Simulation summary

crystal	symmetry	method	formation enthalpy [eV/atom]
Pt2IrLa3	#12	DFT-r2SCAN	-1.11